With HSE06, we obtain for Ga4C2SSe in I-4 (on the lattice of Al4C2SSe) a computed smallest direct gap of 2.183 eV. With r²SCAN, we obtain for Ti3Y in P63/mmc (on the lattice of YZr3) a density of states within about 0.2 eV of the Fermi level of 1.724 states/eV per atom. With PBEsol, we obtain for PbSi3CGe3 in Amm2 (+2.25% biaxial strain in the (010) plane, other dimensions held) a lowest optical phonon at the zone centre (negative if imaginary) of 45.73 cm⁻¹. Calculations on CuScMg2 in P4mm with PBEsol yield a bulk modulus of 54 GPa. Calculations on BeRbP in P-6m2 with r²SCAN yield a density of 3.100 g/cm³, a mean distance to the nearest neighbour of 2.613 Å, a lattice constant a of 3.758 Å, a lattice constant c of 5.494 Å and a mean distance from the P site to its 3 nearest neighbours of 2.170 Å. Calculations on In5GaAs2P2Sb2 in C2 with N12 yield a formation energy of -0.11 eV per atom. Calculations on stannite Cu2CdSiTe4 in I-42m with mBJ yield a computed smallest direct gap of 0.979 eV. Calculations on Sr2Mn2OTe2F2 in I4/mmm with PBEsol yield a lowest optical phonon at the zone centre (negative if imaginary) of 55.21 cm⁻¹. Calculations on PbSnSr2Si in Pm (-2.4% biaxial strain in the (010) plane) with WC yield a computed band gap of 0.00 eV. Calculations on Al3PtTi2 in P3m1 with r²SCAN yield a lowest optical phonon at the zone centre (negative if imaginary) of 57.52 cm⁻¹. Calculations on InGa5N6 in P3m1 with revPBE0 yield a computed band gap of 2.56 eV. Calculations on CuCd2Ti6 in Fmmm (+2.25% uniaxial strain along [010]) with r²SCAN yield a lowest optical phonon at the zone centre (negative if imaginary) of 85.57 cm⁻¹. Calculations on Al2GaIn2P5 in I-4m2 with LDA yield a computed band gap of 1.32 eV. Calculations on SnSiGe2 in Pm with r²SCAN yield a volume of 25.0 Å³ per atom. With PET-OMat-S (machine-learned potential), we obtain for AgSc2Cd in P4/mmm a bulk modulus of 70 GPa. With PBEsol, we obtain for Ta3ZrSi2 in Fmm2 a transverse speed of sound in a polycrystal of 3.297 km/s and an elastic Debye temperature of 428.0 K. Calculations on Ac3KCs2Te6 in C2/m with optB88-vdW yield a volume of 44.5 Å³ per atom. With r²SCAN, we obtain for PbSnFe2 in Imm2 a net magnetic moment of 1.27 μB per atom. Calculations on ZnRu2V in P4/mmm with LDA yield a volume of 12.8 Å³ per atom. Calculations on Hf4NbMoC6 in C2/m with HSE06 yield a formation energy of -0.82 eV per atom. With PBEsol, we obtain for scheelite-type MoSrO4 (+1.5% biaxial strain in the (100) plane) a static dielectric constant of 10.2. In the lab, unstrained MoSrO4 (I41/a) shows a static permittivity of 9.49 (ceramic, microwave frequency). Calculations on In2Ga3Al2P7 in R3m with SCAN+rVV10 (remark: doubtful: it includes the strain energy of another functional's geometry) yield a formation energy of -0.46 eV per atom. With PBEsol, we obtain for AlCuZn2 in P63/mmc a density of states within about 0.2 eV of the Fermi level of 0.307 states/eV per atom. Calculations on AlHfSe in P4/nmm with RPA@r²SCAN (remark: doubtful: it includes the strain energy of another functional's geometry) yield a formation energy of -0.84 eV per atom.